When a neutral vacancy on the N sublattice (next to 2 Hf, 1 Ti and 3 Zr) in Hf2Zr2TiN5 in C2/m (calculated in a cell of 30 atoms) is calculated with r2SCAN, the electronic DOS in a window of about ±0.4 eV centered on the Fermi energy is 0.369 states/eV per atom.

When Li2Pt3SN8 in R-3m is calculated with RPBE, the electronic DOS in a window of about ±0.4 eV centered on the Fermi energy is 0.585 states/eV per atom.

We ran PBE+D3(BJ) on S substituting for I (site 3 of 4) in AgInI4 in P-3m1 (1 in 24) and found that its electronic DOS in a window of about ±0.4 eV centered on the Fermi energy is 0.730 states/eV per atom.

When LaCu2Sn2 in P4/nmm is calculated with WC, the electronic DOS in a window of about ±0.4 eV centered on the Fermi energy is 0.373 states/eV per atom.

When Hg incorporated on the Al sublattice in rock-salt aluminum arsenide (1 of 16 replaced) is calculated with r²SCAN+SOC, the electronic DOS in a window of about ±0.4 eV centered on the Fermi energy is 0.351 states/eV per atom.

When Sb incorporated on the Ge sublattice in half-Heusler LiAlGe (1 of 16 replaced) is calculated with PBEsol, the electronic DOS in a window of about ±0.4 eV centered on the Fermi energy is 0.095 states/eV per atom.

When Zr incorporated on the Ce sublattice in cubic Laves phase cerium dialuminide (25% Zr-doped) is calculated with PBEsol, the electronic DOS in a window of about ±0.4 eV centered on the Fermi energy is 1.583 states/eV per atom, the spin polarization near the Fermi level is 36.20 %, the total spin magnetic moment of the cell is 2.192 μB and the highest spin magnetic moment among all atomic sites is 0.587 μB.

We ran PBE on P substituting for C (next to 4 Mo and 2 W) in WMoC2 in Pmm2 (25% P) and found that its electronic DOS in a window of about ±0.4 eV centered on the Fermi energy is 0.220 states/eV per atom.